Simulation summary

Formula	Symmetry	System	Functional	Remark	Result
gallium aluminum phosphide (GaAl3P4)	P-43m	Zn atom occupying a Ga lattice site, ordered alloy	r2SCAN	-	number of singly occupied orbitals in the 0 charge state 1; number of singly occupied orbitals in the -1 charge state 0.0
the aqueous cleavage of the Ga-N bond of GaCl2(H2O)-NH2 (a cluster model of GaN) by HBr	-	3 further explicit waters, etchant at 1 mol/L, its parts already together, a path on which the metal first binds the new group	LC-ωPBE-D3(BJ)/SMD//B3LYP-D4	this method missed its lab check; the change with temperature is unreliable; the metal has fewer neighbors than in many solids, so may react far more easily than its film; the metal may hold too few waters; ωB97M-V's barriers on metals are below measured ones	log10(k_Eyring/s⁻¹) per bond at 80 °C with 1 mol/L pre-associated etchant 4.8
Si-doped m-Hf0.5Zr0.5O2 (space group P21/c), 6.25 cat.% Si, with uncompensated O vacancies at 1.56% of O sites	-	cell and ions relaxed to zero stress, single Hf15Zr15Si2O63 SQS cell	HSE06 on r²SCAN+rVV10 geometries	not checked against measurements	calculated E_gap (counting any defect levels) 3.69 eV
In-Zn-O in the amorphous phase (In:Zn at. ratio 1:5)	-	O atom (bonded to 4 Zn; 3.59 Å from the defect) at an O vacancy holding one H (charge +1; as H on metal; the missing O was bonded to 1 In and 3 Zn; nearest metals Zn at 2.0 Å, Zn at 2.2 Å, In at 2.6 Å, Zn at 2.7 Å and Zn at 3.2 Å)	HSE06 on r²SCAN geometries	such values missed their lab check; a learned potential made the glass; the sign means little, as η is near 1	C_Q (e²qQ/h) of ¹⁷O -1.43 MHz
Te-doped GaP (F-43m, 6.25% of P sites substituted, 1.5×10²¹ cm⁻³)	-	neutral dopants in a periodic supercell, undoped r2SCAN lattice parameters, without SOC	HSE06 on r²SCAN geometries	this method missed its lab check	rigid-band electron optical effective mass of the undoped host at equal carrier density 0.411 m_0; unscreened Drude plasma frequency of the pure host with equivalent rigid-band electron doping 2.28 eV
otherwise H-covered Ge(001)-2×1	-	reaction SiHCl3(g) → SiHCl2* + Cl* (dissociative adsorption; SiHCl2 goes to the Ge atom and Cl to the Ga atom) at the two atoms of one dimer (bare Ge and bare Ga), 2.56 nm² cell	RPBE//r²SCAN+rVV10	not checked against measurements	precursor-state adsorption energy before reaction (negative = bound) 0.37 eV; ΔE_rxn from the separated reactants to the product -0.53 eV
the reaction MoH2(EtCp)2* → MoH(EtCp)2* + H* on Mo(110) precovered with 9.1 NH per nm²	-	1.75 nm² cell	r²SCAN+rVV10//rev-vdW-DF2	the same calculation in rev-vdW-DF2 missed its lab check on clean surfaces' barriers; the layer has a lower arrangement that the search missed; the barrier may be far too high, as the path may not begin at the reactant's lowest pose	saddle-point energy with respect to the gaseous reactant -2.45 eV; transition-state destabilisation relative to the clean surface, both energies referenced to the gas (positive = less stable) 2.60 eV
low-cristobalite SiO2(101) carrying 4.9 single (Q³) SiOH groups per 100 Å²	-	reaction O-BEt2* + NH3 → O-BEt(NH2)* + C2H6 (co-reactant's ligand exchange; following O-H* + BEt3 → O-BEt2* + C2H6; the grafted B is bonded to one O of the surface), simulation cell of area 1.63 nm²	HSE06-D3(BJ)//r²SCAN+rVV10 with a ωB97M-V cluster correction	not checked against measurements	energy of adsorption of the unreacted species (exothermic taken as negative) -0.85 eV; overall reaction energy ΔE (isolated reactants → isolated products) -1.20 eV; reaction energy ΔE from non-interacting reactants to adsorbed products, desorption not included -1.16 eV; volatile by-product desorption energy -0.03 eV
V_O near the a-Al2O3/1L-MoS2 interface	-	at a depth of 2.1 Å in amorphous Al2O3 from interface 1, 3-fold coordinated by Al	HSE06+D3(BJ)	one site in one model; a metastable level; not converged with the cell's size; this method missed its lab check	energy separation from the monolayer MoS2 VBM up to the (+1/0) transition level 1.66 eV; trap depth ε(+1/0) below the monolayer MoS2 CBM 0.46 eV; +1/0 trap level above the valence band edge of amorphous Al2O3 2.29 eV; E_C − E_t (+1/0, a-Al2O3) 3.14 eV
rhombohedral LaAlO3	R-3c	Re on Al's site	r2SCAN	the spin is unsure	number of singly occupied orbitals in the -2 charge state 0.0; local magnetic moment on the Re atom in charge state +3, within its PAW sphere 0.74 Bohr magnetons; local magnetic moment on the Re atom in charge state +2, within its PAW sphere 1.51 Bohr magnetons; local magnetic moment on the Re atom in charge state +1, within its PAW sphere 2.30 Bohr magnetons; local magnetic moment on the Re atom in charge state 0, within its PAW sphere 1.60 Bohr magnetons; local magnetic moment on the Re atom in charge state -1, within its PAW sphere 0.84 Bohr magnetons
monoclinic hafnium oxide	P2_1/c	pair made of the O vacancy and a Nb atom occupying a Hf lattice site, charge 0, spin 1/2, on the O site with 4 Hf at a mean 2.20 Å, about C1 symmetry, nucleus: Hf with 7 O at 2.04 to 2.26 Å, 3.32 Å from the atom with the most spin	PBEsol on HSE06 geometries	hardly checked against measurements for such a metal; the isotropic part lacks core polarization	Hf-177 isotropic HFCC 6.23 MHz; axial part (A∥ − A_iso)/2 of the ¹⁷⁷Hf hyperfine tensor 0.27 MHz
wurtzite ZnO	P63mc	Cu on Zn's site next to Ga on Zn's site, charge +1, spin 1/2, about C1 symmetry, nucleus: O with 1 Cu at 1.91 Å and 3 Zn at 1.98 to 1.99 Å, 1.91 Å from the atom with the most spin	HSE06	-	p-projected spin magnetization within the atom's PAW sphere 0.076 electrons